Q: What does HSE06+D3(BJ) give for CTe2 in Pbcn (at 0.5 GPa)?
A: The calculated band gap is 0.63 eV.